CuSbTeSe in Pnma, temperature: 600, bands: hse06, carriers: electrons, doping: 19 by phonons at Γ and the response to a field (r2SCAN+rVV10) -> static permittivity, as AMSET was given it 85.0, polar phonon's effective energy 15 meV
(114)-oriented Ni<sub>9</sub>Pt surface in I4/mmm by r2SCAN -> work function 4.9 eV
ordered Sr<sub>2</sub>Hg<sub>0.5</sub>Cd<sub>0.5</sub>Sn in R-3m by r2SCAN -> density 5.70 g/cm³, energy above competing phases 10 meV/atom, cohesive energy 2.58 eV/atom
LiPtIn<sub>2</sub> in Fm-3m by G₀W₀@r2SCAN -> lifetime of electrons at 2 eV by G0W0 17.3 fs, inelastic mean free path of electrons at 2 eV by G0W0 15.6 nm, inelastic mean free path of electrons at 5 eV by G0W0 3.6 nm, lifetime of holes at 2 eV by G0W0 10.9 fs, inelastic mean free path of holes at 2 eV by G0W0 9.0 nm
Zn10Si9As12P4Te4 in I-4 by r2SCANh -> calculated band gap 2.0 eV
Ba<sub>3</sub>Zn<sub>2</sub>Ga<sub>4</sub> in P-62m by r2SCAN -> magnetic moment 0.0 μB/atom
Nb2SiC in P63/mmc, spin-orbit: if heavy by isotropic Eliashberg theory in r2SCAN -> superconducting temperature by isotropic Eliashberg theory 0.2 K
K2CuHgSiAs3 in Pm by r2SCAN+rVV10 -> magnetic moment 0.0 μB/atom
TiV<sub>2</sub>O<sub>6</sub> in P4<sub>2</sub>/mnm by r2SCAN+U -> lowest optical vibration at Γ -170 cm⁻¹
Zn<sub>2</sub>GeS<sub>4</sub> in I-4 by r2SCAN -> magnetic moment 0.0 μB/atom
ZnMnO<sub>2</sub> in Pmn2<sub>1</sub> by r2SCAN -> largest atomic moment 3.90 μB, magnetisation 0.00 T, lead of parallel spins over the best other order -129 meV per magnetic atom
orthorhombic Sb2Se3 in Pnma, carriers: electrons by HSE06 with spin-orbit coupling where it matters, over all directions -> electron effective mass 0.38 m_e [lab value: electron mass 2.2 m_e]
ZnAl2B6 in R-3m, no spin by r2SCAN+rVV10 -> volume 9 Å³/atom
Ru<sub>2</sub>TiSb in I4/mmm, gap: HSE06 by an index that was given by hand (remark: with an index that was given by hand) -> mask's difference in best focus between two pitches 5.5 nm, thickness for an optical density of 3 at 193 nm 52 nm, contrast of the mask's dense lines 97.5 %, film's refractive index n at 193 nm 2.30, film's extinction coefficient k at 193 nm 2.00
ZnBiSb in P4<sub>1</sub>2<sub>1</sub>2 by HSE06 -> calculated band gap 1.1 eV
CsAg3Hg2SnAs4Se12 in P1 by r2SCAN+rVV10 -> volume 28 Å³/atom
KPb<sub>2</sub>F<sub>5</sub> in P2<sub>1</sub>/c by r2SCAN -> density 6.67 g/cm³, cohesive energy 4.01 eV/atom
(110)-oriented Sc<sub>2</sub>BeC<sub>2</sub> surface in I4/mmm by r2SCAN -> work function 4.0 eV
BaCu<sub>2</sub> in P6/mmm by r2SCAN+rVV10 -> shear modulus 22 GPa, Young's modulus 56 GPa
ZnAlGeN<sub>3</sub> in C222<sub>1</sub>, temperature: 300, mass of: Al, mass: 69.7 by Boltzmann equation in PET-MAD, on a structure that the potential relaxed and DFT didn't, with Al's mass set to 69.7 -> share of the lattice thermal conductivity that is tunnelling between modes at 300 K by the Boltzmann equation in a learned potential, with one element's mass changed 0.37 %, share of the heat-carrying phonons' scattering that is by four-phonon collisions at 300 K by the Boltzmann equation in a learned potential, with one element's mass changed 2.7 %, free path beyond which half of the heat is carried at 300 K by the Boltzmann equation in a learned potential, with one element's mass changed 343.6 nm, lattice thermal conductivity along a at 300 K by the Boltzmann equation in a learned potential, with one element's mass changed 72.83 W/(m K), lattice thermal conductivity along b at 300 K by the Boltzmann equation in a learned potential, with one element's mass changed 81.69 W/(m K), lattice thermal conductivity along c at 300 K by the Boltzmann equation in a learned potential, with one element's mass changed 85.79 W/(m K)
Bi4(O2)F10 in P-1 by the Bethe-Salpeter equation for an X-ray absorption spectrum (on r2SCAN's bands) -> cross-section at the first peak of the O K edge by the Bethe-Salpeter equation 5.49 Mb
ReRuOsB<sub>6</sub> in P-3m1 by r2SCAN -> shear modulus 247 GPa, Young's modulus 595 GPa
Dy2Ir3Al in R-3m by anisotropic Eliashberg theory in r2SCAN -> superconducting temperature by anisotropic Eliashberg theory in r2SCAN 0.1 K
(12-1)-oriented KBaBiUO<sub>7</sub> surface in P2<sub>1</sub>/m by r2SCAN -> ionization potential 5.8 eV